{"compound": "WMoAl10", "space_group": "P312", "system": "Ga substituting for Al (site 4 of 5), 1 in 30", "method": "rSCAN", "remark": "doubtful: it includes the strain energy of another functional's geometry", "energy of substitution [eV]": 0.4}
{"compound": "ordered MoS0.75Te1.25", "space_group": "P3m1", "system": "Te-site Se (SeTe) (site 1 of 5), 1 of 15 replaced", "method": "DFT (LDA)", "remark": "doubtful: it includes the strain energy of another functional's geometry", "energy of substitution [eV]": -0.8}
{"compound": "AgCuS", "space_group": "Cmcm", "system": "Cu-site Mn (MnCu), +1.5% biaxial strain in the (001) plane, 1/8 doping", "method": "PET-OMat-S (machine-learned potential)", "energy of substitution [eV]": 0.2}
{"compound": "ordered Ge0.375Si0.625", "space_group": "P3m1", "system": "Si-site Sb (SbSi) (site 1 of 5), -3% biaxial strain in the (0001) plane, 1/20 doping", "method": "DFT (LDA)", "remark": "doubtful: it includes the strain energy of another functional's geometry", "energy of substitution [eV]": 1.0}
{"compound": "Al6Te2SSe3", "system": "Se-site Sb (SbSe) (site 2 of 2) in a sheet, 1 of 9 replaced", "method": "DFT-PBE", "remark": "doubtful: it includes the strain energy of another functional's geometry", "energy of substitution [eV]": 2.3}
{"compound": "HgTiN2", "space_group": "P3m1", "system": "N-site C (CN) (4-fold site), 1 of 18 replaced", "method": "DFT (LDA)", "remark": "doubtful: it includes the strain energy of another functional's geometry", "energy of substitution [eV]": 4.0}
{"compound": "ordered CdSe0.75S0.25", "space_group": "P-43m", "system": "S-site Cl (ClS), 1 of 4 replaced", "method": "PET-OMat-S (machine-learned potential)", "energy of substitution [eV]": -0.4}
{"compound": "CoNiSi4", "space_group": "P4/mmm", "system": "Co-site Mn (MnCo), 1 of 4 replaced", "method": "revPBE", "remark": "doubtful: it includes the strain energy of another functional's geometry", "energy of substitution [eV]": 1.1}
{"compound": "BaSrTi2O6", "space_group": "Cm", "system": "Ba-site Ca (CaBa), 1 of 4 replaced", "method": "DFT-PBEsol", "energy of substitution [eV]": 0.2}
{"compound": "MoRu", "space_group": "P-6m2", "system": "Mo-site Nb (NbMo), 1 of 18 replaced", "method": "PET-OMat-S (machine-learned potential)", "energy of substitution [eV]": 0.0}
{"compound": "GeSi11", "space_group": "P3m1", "system": "Si-site Mg (MgSi) (site 9 of 11), 1 of 44 replaced", "method": "revTPSS", "remark": "doubtful: it includes the strain energy of another functional's geometry", "energy of substitution [eV]": 1.9}
{"compound": "TaMoS4", "space_group": "P-3m1", "system": "S-site Sb (SbS) (site 1 of 4), 1 of 24 replaced", "method": "PBE+D3(BJ)", "energy of substitution [eV]": 2.1}
{"compound": "TaNbMo2P4", "space_group": "Amm2", "system": "Hf substituting for Mo (site 1 of 2), 1 in 6", "method": "DFT-r2SCAN", "energy of substitution [eV]": -1.4}
{"compound": "LaYAl2O6", "space_group": "R32", "system": "Y-site Sc (ScY), 1 of 4 replaced", "method": "DFT-PBE", "energy of substitution [eV]": 1.1}
{"compound": "BeCl2", "space_group": "C2/c", "system": "Cl-site Br (BrCl), 1 of 20 replaced", "method": "MACE-MPA-0+D3(BJ) (machine-learned potential)", "energy of substitution [eV]": 0.5}
{"compound": "R8 Ge", "space_group": "R-3", "system": "substitutional P (PGe) (site 2 of 2), 1 of 32 replaced", "method": "DFT-PBEsol", "energy of substitution [eV]": 0.2}
{"compound": "InAl5N6", "space_group": "P3m1", "system": "Al-site Mg (MgAl) (site 3 of 5), 1 of 20 replaced", "method": "DFT-PBE", "remark": "doubtful: it includes the strain energy of another functional's geometry", "energy of substitution [eV]": 2.9}
{"compound": "BN", "space_group": "F-43m", "system": "Al substituting for B, 1 in 27", "method": "DFT-PBE", "energy of substitution [eV]": 2.5}
{"compound": "ZnPb2SnO5", "space_group": "P3m1", "system": "O-site Cl (ClO) (site 2 of 5), 1 of 20 replaced", "method": "SevenNet-0 (machine-learned potential)", "remark": "doubtful: it includes the strain energy of another functional's geometry", "energy of substitution [eV]": 1.4}
{"compound": "TaGa3", "space_group": "I4/mmm", "system": "Ga-site Al (AlGa) (site 1 of 2), 1 of 27 replaced", "method": "PET-OMAD-S (machine-learned potential)", "energy of substitution [eV]": 0.0}
{"compound": "Te6O11Br2", "space_group": "Cmcm", "system": "Al substituting for Te (3-fold site), 1 in 12", "method": "MACE-MPA-0+D3(BJ) (machine-learned potential)", "energy of substitution [eV]": -2.5}
{"compound": "delafossite CuInO2", "system": "In-site Mg (MgIn), 1 of 7 replaced", "method": "DFT-PBE", "energy of substitution [eV]": -1.9}
{"compound": "ThCr2Si2", "space_group": "I4/mmm", "system": "Th-site Zr (ZrTh), 1 of 5 replaced", "method": "optB88-vdW", "remark": "doubtful: it includes the strain energy of another functional's geometry", "energy of substitution [eV]": 0.7}
{"compound": "SnGe4SiN8", "space_group": "C2/m", "system": "Ge-site Ga (GaGe) (4-fold site), 1 of 8 replaced", "method": "DFT-PBE", "remark": "doubtful: it includes the strain energy of another functional's geometry", "energy of substitution [eV]": 0.4}